Computed values

RPBE//rev-vdW-DF2 predicts that the reaction O2* → 2 O* on Ru(0001) precovered with 2.9 tmm per nm² (1.02 nm² cell, tmm: trimethylenemethane) (remark: no saddle, as the path falls straight to the products; the top lies below the separated reactants or products) has an energy of the proposed path's top above the separately adsorbed products of 3.27 eV.